Relaxed structures from a DFT study of the etch step (*O)2SiF2 + ClF3(g) → (*O)SiF3 + *OClF2 (ClF3 breaking the Si-O back bond) on α-quartz SiO2(0001) with 9.7 geminal silanols per nm²

They can include metastable forms, forms that only their symmetry keeps from distorting, and reference structures, such as a clean host or a free molecule. Many lattices were held, and may come from another functional. Learned potentials proposed many of the starting structures, and made any amorphous part.

A slab (1 Cl, 5 F, 26 H, 82 O and 35 Si atoms), relaxed in r2SCAN+rVV10 with the first 56 atoms held:
149
Lattice="12.8783 0 0 -6.4392 11.153 0 0 0 27.5" pbc="T T F"
O 4.898 0.035 6
H 0.004 0.703 6.009
O 0.299 1.628 6
H 8.283 2.296 6.009
O 8.578 3.221 6
H 3.683 3.89 6.009
O 3.978 4.815 6
H -0.916 5.483 6.009
O -0.621 6.408 6
H 7.363 7.076 6.009
O 7.658 8.001 6
H 2.764 8.669 6.009
O 3.058 9.595 6
H -1.836 10.263 6.009
H 6.634 0.006 6.192
H 2.035 1.599 6.192
H 10.314 3.192 6.192
H 5.714 4.786 6.192
H 1.115 6.379 6.192
H -3.484 7.972 6.192
H 4.794 9.565 6.192
O 7.541 0.274 6.441
O 2.942 1.867 6.441
O -1.658 3.46 6.441
O 6.621 5.053 6.441
O 2.022 6.647 6.441
O -2.578 8.24 6.441
O 5.701 9.833 6.441
Si 4.106 0.968 7.098
Si -0.493 2.562 7.098
Si 7.786 4.155 7.098
Si 3.187 5.748 7.098
Si -1.413 7.341 7.098
Si 6.866 8.935 7.098
Si 2.267 10.528 7.098
O 9.677 0.513 7.697
O 5.077 2.107 7.697
O 0.478 3.7 7.697
O 8.757 5.293 7.697
O 4.157 6.887 7.697
O -0.442 8.48 7.697
O -5.042 10.073 7.697
O -0.869 1.538 8.291
O 7.41 3.131 8.291
O 2.81 4.724 8.291
O -1.789 6.317 8.291
O 6.49 7.911 8.291
O 1.891 9.504 8.291
O -2.709 11.097 8.291
Si 10.744 0.739 8.89
Si 6.144 2.333 8.89
Si 1.545 3.926 8.89
Si -3.054 5.519 8.89
Si 5.225 7.113 8.89
Si 0.625 8.706 8.89
Si -3.974 10.299 8.89
O 6.642 0.912 9.469
O 2.033 2.514 9.5
O 10.293 4.102 9.494
O 5.703 5.691 9.478
O 1.088 7.287 9.495
O -3.497 8.884 9.49
O 4.796 10.47 9.467
O 10.05 1.567 10.088
O 5.472 3.16 10.103
O 0.851 4.764 10.088
O 9.144 6.368 10.096
O 4.535 7.942 10.091
O -0.062 9.539 10.09
O -4.651 11.133 10.096
Si 1.731 1.473 10.699
Si 10.005 3.06 10.699
Si 5.43 4.661 10.694
Si 0.81 6.254 10.707
Si -3.77 7.86 10.712
Si 4.483 9.444 10.673
Si -0.103 11.037 10.675
O 4.862 0.121 11.291
O 0.262 1.674 11.332
O 3.966 4.857 11.348
O 3.012 9.681 11.292
O 8.544 3.272 11.354
O -0.628 6.477 11.41
O 7.666 8.114 11.402
O 7.431 0.102 11.844
O -1.743 3.274 11.831
O 6.563 4.909 11.82
O 1.959 6.477 11.825
O -2.63 8.103 11.837
O 5.591 9.67 11.826
O 2.846 1.684 11.861
Si 2.327 10.583 12.448
Si 4.175 0.998 12.455
Si -0.444 2.576 12.478
Si 7.86 4.214 12.482
Si 3.26 5.783 12.47
Si -1.354 7.398 12.532
Si 6.884 9.003 12.507
O 9.801 0.552 12.954
O 5.222 2.072 13.03
O 0.63 3.677 12.967
O 8.948 5.286 12.991
O 4.321 6.872 12.99
O -0.304 8.502 13.072
O -5.007 10.177 13.052
O 3.778 0.042 13.712
O 1.946 9.676 13.73
O -0.851 1.69 13.764
O 7.396 3.363 13.775
O 2.813 4.913 13.762
O -1.824 6.564 13.827
O 6.466 8.134 13.795
Si 1.543 4.044 14.249
Si -3.916 10.337 14.203
Si 10.749 0.817 14.254
Si 6.173 2.447 14.293
Si -2.996 5.546 14.306
Si 5.24 7.202 14.291
Si 0.713 8.804 14.298
O -2.095 4.285 14.811
F -3.397 8.959 14.75
O 4.951 10.663 14.917
O 6.939 1.218 15.008
O 2.278 2.77 14.955
O 6.005 5.942 14.951
O 1.402 7.515 14.988
H 10.364 3.453 15.122
H 0.979 6.641 15.139
H 4.512 9.823 15.142
H 6.592 0.317 15.185
H -0.345 4.728 15.203
H 5.592 5.087 15.185
H 8.923 1.603 15.288
O 9.885 1.757 15.283
H 4.305 3.138 15.33
O 5.259 3.33 15.325
O 0.619 4.915 15.273
H 8.008 6.178 15.345
H 3.348 7.815 15.309
O 4.297 8.034 15.335
O -0.03 9.775 15.385
H 1.78 2.152 15.499
O 8.962 6.104 15.503
F -4.537 11.063 15.476
H -0.654 9.42 16.037
Cl 3.92 0.028 17.362
F 3.394 1.651 17.4
F -1.882 9.545 17.383
F 5.189 0.459 18.248

A slab (1 Cl, 5 F, 26 H, 82 O and 35 Si atoms), relaxed in r2SCAN+rVV10 with the first 56 atoms held:
149
Lattice="12.8783 0 0 -6.4392 11.153 0 0 0 27.5" pbc="T T F"
O 4.898 0.035 6
H 0.004 0.703 6.009
O 0.299 1.628 6
H 8.283 2.296 6.009
O 8.578 3.221 6
H 3.683 3.89 6.009
O 3.978 4.815 6
H -0.916 5.483 6.009
O -0.621 6.408 6
H 7.363 7.076 6.009
O 7.658 8.001 6
H 2.764 8.669 6.009
O 3.058 9.595 6
H -1.836 10.263 6.009
H 6.634 0.006 6.192
H 2.035 1.599 6.192
H 10.314 3.192 6.192
H 5.714 4.786 6.192
H 1.115 6.379 6.192
H -3.484 7.972 6.192
H 4.794 9.565 6.192
O 7.541 0.274 6.441
O 2.942 1.867 6.441
O -1.658 3.46 6.441
O 6.621 5.053 6.441
O 2.022 6.647 6.441
O -2.578 8.24 6.441
O 5.701 9.833 6.441
Si 4.106 0.968 7.098
Si -0.493 2.562 7.098
Si 7.786 4.155 7.098
Si 3.187 5.748 7.098
Si -1.413 7.341 7.098
Si 6.866 8.935 7.098
Si 2.267 10.528 7.098
O 9.677 0.513 7.697
O 5.077 2.107 7.697
O 0.478 3.7 7.697
O 8.757 5.293 7.697
O 4.157 6.887 7.697
O -0.442 8.48 7.697
O -5.042 10.073 7.697
O -0.869 1.538 8.291
O 7.41 3.131 8.291
O 2.81 4.724 8.291
O -1.789 6.317 8.291
O 6.49 7.911 8.291
O 1.891 9.504 8.291
O -2.709 11.097 8.291
Si 10.744 0.739 8.89
Si 6.144 2.333 8.89
Si 1.545 3.926 8.89
Si -3.054 5.519 8.89
Si 5.225 7.113 8.89
Si 0.625 8.706 8.89
Si -3.974 10.299 8.89
O 6.642 0.912 9.467
O 2.032 2.515 9.501
O 10.292 4.102 9.495
O 5.702 5.69 9.476
O 1.088 7.287 9.495
O -3.497 8.883 9.49
O 4.796 10.47 9.466
O 10.05 1.568 10.088
O 5.472 3.159 10.103
O 0.85 4.765 10.088
O 9.143 6.368 10.095
O 4.536 7.942 10.091
O -0.062 9.539 10.09
O -4.651 11.133 10.096
Si 1.731 1.473 10.7
Si 10.005 3.06 10.7
Si 5.429 4.661 10.692
Si 0.809 6.254 10.708
Si -3.77 7.86 10.712
Si 4.483 9.444 10.673
Si -0.102 11.037 10.674
O 4.862 0.122 11.288
O 0.262 1.673 11.333
O 3.965 4.858 11.346
O 3.013 9.682 11.292
O 8.544 3.271 11.355
O -0.628 6.478 11.412
O 7.666 8.114 11.402
O 7.431 0.103 11.842
O -1.74 3.274 11.831
O 6.563 4.911 11.817
O 1.958 6.478 11.825
O -2.63 8.103 11.837
O 5.592 9.67 11.825
O 2.846 1.684 11.862
Si 2.327 10.584 12.447
Si 4.176 0.997 12.455
Si -0.443 2.574 12.48
Si 7.859 4.215 12.481
Si 3.26 5.784 12.469
Si -1.355 7.398 12.534
Si 6.884 9.003 12.507
O 9.8 0.553 12.953
O 5.221 2.071 13.031
O 0.634 3.672 12.969
O 8.948 5.286 12.987
O 4.321 6.873 12.989
O -0.308 8.503 13.077
O -5.006 10.176 13.052
O 3.781 0.038 13.71
O 1.946 9.676 13.729
O -0.853 1.689 13.765
O 7.391 3.369 13.775
O 2.814 4.912 13.76
O -1.825 6.562 13.828
O 6.465 8.133 13.795
Si -3.908 10.326 14.198
Si 10.747 0.817 14.254
Si 6.173 2.447 14.293
Si 1.542 4.048 14.252
Si -2.998 5.544 14.304
Si 5.239 7.202 14.29
Si 0.71 8.81 14.3
F -3.386 8.941 14.726
O -2.097 4.283 14.808
O 6.005 5.941 14.948
O 4.949 10.662 14.915
O 6.949 1.222 15.005
O 2.277 2.78 14.97
O 1.399 7.52 14.99
H 10.363 3.452 15.122
H 0.972 6.65 15.144
H 4.508 9.824 15.144
H 6.604 0.32 15.187
H -0.351 4.733 15.197
H 5.59 5.088 15.185
H 8.921 1.603 15.288
O 9.883 1.756 15.284
H 4.294 3.147 15.306
O 5.252 3.319 15.329
O 0.613 4.923 15.269
H 8.003 6.173 15.342
H 3.346 7.813 15.311
O 4.296 8.031 15.337
O -0.024 9.791 15.382
O 8.957 6.097 15.502
F -4.521 11.038 15.484
H 1.791 2.211 15.577
H -0.685 9.468 16.013
F -1.934 9.649 17.339
Cl 3.768 0.09 17.418
F 3.123 1.667 17.559
F 4.896 0.489 18.488

A slab (1 Cl, 5 F, 26 H, 82 O and 35 Si atoms), relaxed in r2SCAN+rVV10 with the first 56 atoms held:
149
Lattice="12.8783 0 0 -6.4392 11.153 0 0 0 27.5" pbc="T T F"
O 4.898 0.035 6
H 0.004 0.703 6.009
O 0.299 1.628 6
H 8.283 2.296 6.009
O 8.578 3.221 6
H 3.683 3.89 6.009
O 3.978 4.815 6
H -0.916 5.483 6.009
O -0.621 6.408 6
H 7.363 7.076 6.009
O 7.658 8.001 6
H 2.764 8.669 6.009
O 3.058 9.595 6
H -1.836 10.263 6.009
H 6.634 0.006 6.192
H 2.035 1.599 6.192
H 10.314 3.192 6.192
H 5.714 4.786 6.192
H 1.115 6.379 6.192
H -3.484 7.972 6.192
H 4.794 9.565 6.192
O 7.541 0.274 6.441
O 2.942 1.867 6.441
O -1.658 3.46 6.441
O 6.621 5.053 6.441
O 2.022 6.647 6.441
O -2.578 8.24 6.441
O 5.701 9.833 6.441
Si 4.106 0.968 7.098
Si -0.493 2.562 7.098
Si 7.786 4.155 7.098
Si 3.187 5.748 7.098
Si -1.413 7.341 7.098
Si 6.866 8.935 7.098
Si 2.267 10.528 7.098
O 9.677 0.513 7.697
O 5.077 2.107 7.697
O 0.478 3.7 7.697
O 8.757 5.293 7.697
O 4.157 6.887 7.697
O -0.442 8.48 7.697
O -5.042 10.073 7.697
O -0.869 1.538 8.291
O 7.41 3.131 8.291
O 2.81 4.724 8.291
O -1.789 6.317 8.291
O 6.49 7.911 8.291
O 1.891 9.504 8.291
O -2.709 11.097 8.291
Si 10.744 0.739 8.89
Si 6.144 2.333 8.89
Si 1.545 3.926 8.89
Si -3.054 5.519 8.89
Si 5.225 7.113 8.89
Si 0.625 8.706 8.89
Si -3.974 10.299 8.89
O -3.461 8.876 9.426
O 6.627 0.911 9.475
O 10.299 4.103 9.484
O 5.678 5.677 9.456
O 1.074 7.288 9.51
O 4.794 10.477 9.487
O 2.062 2.535 9.554
O 10.023 1.568 10.072
O 5.481 3.151 10.114
O 0.818 4.751 10.064
O 9.139 6.389 10.09
O 4.54 7.942 10.094
O -0.063 9.546 10.085
O -4.612 11.133 10.12
Si 1.773 1.469 10.743
Si 9.99 3.06 10.68
Si 5.405 4.66 10.679
Si 0.779 6.228 10.698
Si -3.723 7.898 10.682
Si 4.482 9.441 10.688
Si -0.091 11.036 10.687
O 8.527 3.313 11.316
O 3.934 4.809 11.326
O 3.017 9.679 11.322
O 4.893 0.112 11.359
O 0.296 1.661 11.357
O -0.673 6.4 11.383
O 7.76 8.292 11.389
O 7.45 0.116 11.842
O -1.76 3.243 11.812
O 6.544 4.961 11.786
O 1.919 6.415 11.825
O -2.557 8.153 11.764
O 5.582 9.655 11.849
O 2.874 1.617 11.949
Si 7.864 4.29 12.424
Si 4.222 0.966 12.542
Si -0.453 2.576 12.467
Si 3.21 5.704 12.469
Si -1.33 7.4 12.478
Si 6.858 8.964 12.541
Si 2.338 10.604 12.466
O 0.577 3.72 12.936
O 8.96 5.36 12.915
O -0.173 8.441 12.921
O 9.795 0.59 12.962
O 4.26 6.781 13
O 5.277 1.987 13.196
O -5.289 10.066 13.496
O 6.471 7.844 13.616
O 7.405 3.461 13.728
O -0.847 1.71 13.768
O 2.796 4.812 13.751
O -1.854 6.671 13.813
O 1.942 9.726 13.768
O -2.655 11.062 13.798
Si 1.471 4.034 14.246
Si 0.796 8.672 14.194
Si 10.731 0.879 14.267
Si -3.027 5.637 14.263
Si 5.193 7.126 14.28
Si 6.254 2.557 14.379
O -2.127 4.381 14.775
O 1.619 7.405 14.766
O 4.904 10.719 14.944
O 2.113 2.753 14.984
H 10.349 3.54 15.087
O 5.91 5.931 15.081
H 1.151 6.588 15.068
H 4.494 9.849 15.126
Si -5.12 9.926 15.094
O 7.138 1.477 15.206
H -0.379 4.846 15.182
O 0.592 4.996 15.229
H 3.333 7.874 15.167
O 4.284 8.102 15.223
Cl -1.751 11.035 15.21
H 8.927 1.728 15.317
O 9.898 1.86 15.271
H 1.597 2.012 15.322
H 4.327 3.201 15.331
H 5.518 5.064 15.315
H 7.931 6.186 15.31
O -0.225 9.236 15.325
O 5.271 3.421 15.359
O 8.895 6.208 15.422
F -3.757 9.212 15.412
F 1.352 0.225 15.711
F 3.854 1.119 15.925
H 6.732 0.987 15.965
F 6.732 9.109 15.95
H 0.021 9.684 16.156
F 5.819 0 16.844

A slab (1 Cl, 5 F, 26 H, 82 O and 35 Si atoms), relaxed in r2SCAN+rVV10 with the first 56 atoms held:
149
Lattice="12.8783 0 0 -6.4392 11.153 0 0 0 27.5" pbc="T T F"
O 4.898 0.035 6
H 0.004 0.703 6.009
O 0.299 1.628 6
H 8.283 2.296 6.009
O 8.578 3.221 6
H 3.683 3.89 6.009
O 3.978 4.815 6
H -0.916 5.483 6.009
O -0.621 6.408 6
H 7.363 7.076 6.009
O 7.658 8.001 6
H 2.764 8.669 6.009
O 3.058 9.595 6
H -1.836 10.263 6.009
H 6.634 0.006 6.192
H 2.035 1.599 6.192
H 10.314 3.192 6.192
H 5.714 4.786 6.192
H 1.115 6.379 6.192
H -3.484 7.972 6.192
H 4.794 9.565 6.192
O 7.541 0.274 6.441
O 2.942 1.867 6.441
O -1.658 3.46 6.441
O 6.621 5.053 6.441
O 2.022 6.647 6.441
O -2.578 8.24 6.441
O 5.701 9.833 6.441
Si 4.106 0.968 7.098
Si -0.493 2.562 7.098
Si 7.786 4.155 7.098
Si 3.187 5.748 7.098
Si -1.413 7.341 7.098
Si 6.866 8.935 7.098
Si 2.267 10.528 7.098
O 9.677 0.513 7.697
O 5.077 2.107 7.697
O 0.478 3.7 7.697
O 8.757 5.293 7.697
O 4.157 6.887 7.697
O -0.442 8.48 7.697
O -5.042 10.073 7.697
O -0.869 1.538 8.291
O 7.41 3.131 8.291
O 2.81 4.724 8.291
O -1.789 6.317 8.291
O 6.49 7.911 8.291
O 1.891 9.504 8.291
O -2.709 11.097 8.291
Si 10.744 0.739 8.89
Si 6.144 2.333 8.89
Si 1.545 3.926 8.89
Si -3.054 5.519 8.89
Si 5.225 7.113 8.89
Si 0.625 8.706 8.89
Si -3.974 10.299 8.89
O -3.475 8.875 9.441
O 6.636 0.91 9.459
O 2.076 2.534 9.519
O 10.325 4.1 9.465
O 5.642 5.673 9.482
O 4.821 10.487 9.488
O 1.074 7.301 9.55
O 9.999 1.561 10.057
O 5.468 3.143 10.112
O 0.804 4.761 10.06
O 9.155 6.378 10.096
O 4.549 7.946 10.093
O -0.073 9.555 10.084
O -4.599 11.14 10.124
Si 9.967 3.058 10.647
Si 1.783 1.488 10.719
Si 5.368 4.644 10.698
Si 0.763 6.228 10.728
Si -3.732 7.885 10.691
Si 4.501 9.445 10.681
Si -0.087 11.049 10.679
O 8.49 3.351 11.223
O 0.294 1.696 11.299
O 3.022 9.682 11.277
O 4.912 0.169 11.368
O 3.9 4.756 11.368
O -0.67 6.463 11.44
O 7.715 8.197 11.364
O 7.473 0.13 11.817
O -1.823 3.201 11.822
O 6.497 4.94 11.817
O -2.585 8.167 11.791
O 2.884 1.697 11.911
O 1.882 6.351 11.886
O 5.595 9.638 11.855
Si -0.481 2.561 12.427
Si 7.861 4.293 12.378
Si 2.361 10.606 12.427
Si 4.24 1.07 12.52
Si 3.143 5.588 12.535
Si -1.363 7.434 12.543
Si 6.837 8.87 12.534
O 9.854 0.554 12.927
O 0.486 3.747 12.909
O 8.94 5.387 12.853
O 4.143 6.683 13.115
O -0.262 8.496 13.085
O 5.291 2.127 13.152
O -5.193 9.898 13.467
O 6.385 7.751 13.584
O -0.786 1.633 13.709
O 7.524 3.42 13.687
O 1.976 9.702 13.708
O 3.783 0.077 13.793
O 2.7 4.667 13.799
O -1.924 6.681 13.851
Si 10.811 0.792 14.227
Si -3.101 5.629 14.239
Si 6.431 2.423 14.299
Si 1.258 4.102 14.284
Si 5.154 7.03 14.322
Si 0.756 8.835 14.293
O 7.339 1.146 14.738
O -2.206 4.368 14.747
O 5.006 10.613 14.856
O 0.454 5.305 15.046
Si -4.94 9.786 15.049
H 1.172 1.986 15.126
H 10.305 3.514 15.059
H -0.498 5.101 15.148
O 5.908 5.807 15.057
O 1.433 7.632 15.111
H 4.568 9.784 15.127
H 6.978 0.348 15.163
H 9.02 1.583 15.238
H 1.002 6.728 15.152
Cl 4.453 0.383 15.327
O 9.985 1.739 15.272
O 1.368 2.904 15.339
H 7.837 6.078 15.296
H 3.35 7.852 15.311
O 4.314 8.005 15.331
F -3.525 9.158 15.33
H 5.549 4.974 15.407
O 8.798 6.202 15.377
O -0.051 9.82 15.361
F 3.469 1.667 15.566
O 5.761 3.163 15.583
F 1.467 0.082 15.665
F 6.95 8.923 15.907
H 5.538 2.597 16.342
H -0.149 9.5 16.265
F 5.172 0.829 16.978

A slab (1 Cl, 5 F, 26 H, 82 O and 35 Si atoms), relaxed in r2SCAN+rVV10 with the first 56 atoms held:
149
Lattice="12.8783 0 0 -6.4392 11.153 0 0 0 27.5" pbc="T T F"
O 4.898 0.035 6
H 0.004 0.703 6.009
O 0.299 1.628 6
H 8.283 2.296 6.009
O 8.578 3.221 6
H 3.683 3.89 6.009
O 3.978 4.815 6
H -0.916 5.483 6.009
O -0.621 6.408 6
H 7.363 7.076 6.009
O 7.658 8.001 6
H 2.764 8.669 6.009
O 3.058 9.595 6
H -1.836 10.263 6.009
H 6.634 0.006 6.192
H 2.035 1.599 6.192
H 10.314 3.192 6.192
H 5.714 4.786 6.192
H 1.115 6.379 6.192
H -3.484 7.972 6.192
H 4.794 9.565 6.192
O 7.541 0.274 6.441
O 2.942 1.867 6.441
O -1.658 3.46 6.441
O 6.621 5.053 6.441
O 2.022 6.647 6.441
O -2.578 8.24 6.441
O 5.701 9.833 6.441
Si 4.106 0.968 7.098
Si -0.493 2.562 7.098
Si 7.786 4.155 7.098
Si 3.187 5.748 7.098
Si -1.413 7.341 7.098
Si 6.866 8.935 7.098
Si 2.267 10.528 7.098
O 9.677 0.513 7.697
O 5.077 2.107 7.697
O 0.478 3.7 7.697
O 8.757 5.293 7.697
O 4.157 6.887 7.697
O -0.442 8.48 7.697
O -5.042 10.073 7.697
O -0.869 1.538 8.291
O 7.41 3.131 8.291
O 2.81 4.724 8.291
O -1.789 6.317 8.291
O 6.49 7.911 8.291
O 1.891 9.504 8.291
O -2.709 11.097 8.291
Si 10.744 0.739 8.89
Si 6.144 2.333 8.89
Si 1.545 3.926 8.89
Si -3.054 5.519 8.89
Si 5.225 7.113 8.89
Si 0.625 8.706 8.89
Si -3.974 10.299 8.89
O 10.277 4.077 9.428
O -3.465 8.867 9.422
O 6.565 0.906 9.511
O 5.701 5.689 9.452
O 1.096 7.284 9.471
O 4.851 10.501 9.515
O 2.02 2.534 9.581
O 0.791 4.765 10.046
O 10.032 1.574 10.083
O 5.479 3.183 10.096
O 9.193 6.35 10.118
O 4.565 7.958 10.1
O -0.066 9.534 10.095
O -4.63 11.119 10.117
Si 10.026 3.08 10.673
Si 5.436 4.682 10.687
Si 0.753 6.246 10.662
Si -3.706 7.865 10.657
Si 4.536 9.453 10.705
Si -0.116 11.018 10.726
Si 1.744 1.45 10.763
O 3.979 4.904 11.347
O -0.689 6.515 11.335
O 7.69 8.078 11.263
O 3.076 9.73 11.31
O 0.271 1.607 11.412
O 8.609 3.359 11.4
O 4.891 0.028 11.472
O -1.658 3.345 11.715
O 7.474 0.115 11.826
O 6.594 4.988 11.773
O 1.865 6.426 11.807
O -2.611 8.185 11.793
O 2.868 1.59 11.934
O 5.647 9.582 11.902
Si -0.444 2.612 12.473
Si 7.904 4.349 12.474
Si 3.184 5.784 12.45
Si -1.323 7.485 12.47
Si 6.849 8.676 12.469
Si 2.366 10.623 12.456
Si 4.222 1.005 12.573
O 5.275 2.176 12.937
O 0.682 3.667 12.934
O 9.802 0.61 12.982
O 8.951 5.454 13.004
O 4.1 6.973 12.992
O -0.218 8.557 12.967
O -4.852 9.575 13.308
O 6.419 7.636 13.589
O 2.814 4.9 13.743
O 2.007 9.687 13.715
O -1.024 1.937 13.806
O 7.381 3.551 13.776
O -1.785 6.712 13.797
O 3.952 0.231 14.004
F 1.115 0.636 14.019
Si 6.212 2.541 14.215
Si 1.534 4.069 14.247
Si 0.783 8.781 14.228
Si 10.605 1.06 14.327
Si -2.979 5.738 14.316
Si 5.032 7.181 14.301
Cl -5.354 10.176 14.727
O 7.085 1.296 14.791
O -2.143 4.46 14.85
O 1.447 7.484 14.906
O 2.264 2.858 15.043
H 10.272 3.627 15.108
H 1.009 6.614 15.065
H 4.541 10.065 15.142
H 6.716 0.526 15.247
H 8.735 1.866 15.231
H 1.776 2.041 15.199
O 9.688 2.081 15.207
H -0.386 4.799 15.152
O 0.58 4.988 15.199
H 5.31 5.024 15.202
O 4.397 8.427 15.15
O 4.717 11.025 15.24
H 4.288 3.129 15.261
O 5.25 3.274 15.308
O 5.243 5.987 15.323
H 8.487 7.124 15.444
H 3.476 8.246 15.395
O 0.026 9.699 15.356
O 9.061 6.351 15.534
F 7.578 8.652 15.633
Si -2.556 11.068 15.565
F -2.639 9.523 15.818
H -0.285 9.239 16.141
F 2.654 0.564 16.312
F 5.081 0.511 16.393

A slab (1 Cl, 5 F, 26 H, 82 O and 35 Si atoms), relaxed in r2SCAN+rVV10 with the first 56 atoms held:
149
Lattice="12.8783 0 0 -6.4392 11.153 0 0 0 27.5" pbc="T T F"
O 4.898 0.035 6
H 0.004 0.703 6.009
O 0.299 1.628 6
H 8.283 2.296 6.009
O 8.578 3.222 6
H 3.683 3.89 6.009
O 3.978 4.815 6
H -0.916 5.483 6.009
O -0.621 6.408 6
H 7.363 7.076 6.009
O 7.658 8.001 6
H 2.764 8.669 6.009
O 3.058 9.595 6
H -1.836 10.263 6.009
H 6.634 0.006 6.192
H 2.035 1.599 6.192
H 10.314 3.192 6.192
H 5.714 4.786 6.192
H 1.115 6.379 6.192
H -3.484 7.972 6.192
H 4.794 9.565 6.192
O 7.541 0.274 6.441
O 2.942 1.867 6.441
O -1.658 3.46 6.441
O 6.621 5.054 6.441
O 2.022 6.647 6.441
O -2.578 8.24 6.441
O 5.701 9.833 6.441
Si 4.106 0.968 7.098
Si -0.493 2.562 7.098
Si 7.786 4.155 7.098
Si 3.186 5.748 7.098
Si -1.413 7.342 7.098
Si 6.866 8.935 7.098
Si 2.267 10.528 7.098
O 9.677 0.514 7.697
O 5.077 2.107 7.697
O 0.478 3.7 7.697
O 8.757 5.293 7.697
O 4.157 6.887 7.697
O -0.442 8.48 7.697
O -5.042 10.073 7.697
O -0.869 1.538 8.291
O 7.41 3.131 8.291
O 2.81 4.724 8.291
O -1.789 6.317 8.291
O 6.49 7.911 8.291
O 1.891 9.504 8.291
O -2.709 11.097 8.291
Si 10.744 0.739 8.89
Si 6.144 2.333 8.89
Si 1.545 3.926 8.89
Si -3.054 5.519 8.89
Si 5.224 7.113 8.89
Si 0.625 8.706 8.89
Si -3.974 10.299 8.89
O -3.492 8.876 9.446
O 6.605 0.909 9.498
O 2.037 2.496 9.453
O 10.305 4.106 9.484
O 5.683 5.682 9.471
O 1.088 7.292 9.518
O 4.824 10.49 9.502
O 10.025 1.569 10.07
O 5.485 3.148 10.112
O 0.876 4.742 10.099
O 9.12 6.394 10.088
O 4.56 7.948 10.099
O -0.088 9.539 10.08
O -4.606 11.132 10.128
Si 1.75 1.49 10.678
Si 9.991 3.061 10.678
Si 5.422 4.654 10.688
Si 0.856 6.229 10.719
Si -3.676 7.896 10.716
Si 4.537 9.443 10.703
Si -0.123 11.02 10.697
O 0.283 1.677 11.311
O 8.526 3.303 11.304
O 3.948 4.771 11.331
O 3.063 9.682 11.317
O 4.864 0.104 11.394
O -0.554 6.362 11.467
O 7.915 8.355 11.586
O -2.395 8.083 11.659
O 2.885 1.786 11.816
O -1.76 3.254 11.813
O 6.552 4.933 11.809
O 2.014 6.439 11.823
O 7.422 0.048 11.855
O 5.654 9.626 11.855
Si -0.456 2.564 12.448
Si 7.868 4.25 12.442
Si 4.18 1.101 12.454
Si 3.254 5.662 12.488
Si -1.255 7.366 12.524
Si 2.339 10.575 12.451
Si 6.899 8.991 12.67
O 9.746 0.615 12.926
O 8.96 5.324 12.936
O 0.585 3.672 12.966
O 4.33 6.7 13.035
O 5.285 2.049 13.117
O -0.138 8.415 13.065
O 3.43 0.259 13.725
O -0.861 1.65 13.712
O 7.447 3.392 13.737
O 6.48 7.842 13.701
O -5.414 10.126 13.709
O 2.806 4.766 13.754
O -1.801 6.563 13.806
O 2.028 9.661 13.753
F -2.597 9.075 13.965
Si 10.721 0.825 14.207
Si 6.309 2.423 14.339
Si 1.501 3.97 14.266
Si -3.01 5.587 14.269
Si 5.231 7.057 14.332
Si 0.884 8.663 14.289
Cl -2.03 10.534 14.655
O -2.148 4.311 14.805
O 4.878 10.584 14.76
O 7.266 1.211 14.889
O 1.622 7.356 14.884
O 2.11 2.686 15.024
H 4.411 9.759 15.013
H 10.323 3.479 15.123
O 5.977 5.872 15.12
H 1.156 6.497 15.068
H -0.353 4.799 15.181
O 0.615 4.95 15.241
H 3.33 7.714 15.223
H 8.956 1.595 15.284
O 9.93 1.725 15.311
H 5.637 4.975 15.325
H 7.984 6.193 15.335
O 4.27 7.984 15.276
Si -5.567 10.226 15.315
H 6.846 0.524 15.421
H 1.526 2.01 15.392
O 5.514 3.327 15.447
O 8.951 6.237 15.422
O 0.121 9.431 15.536
F 4.868 0.895 15.622
F 0.568 0.553 15.803
H 4.687 2.937 15.758
F -4.158 9.99 15.991
F 6.471 9.166 16.111
H 0.085 8.948 16.367
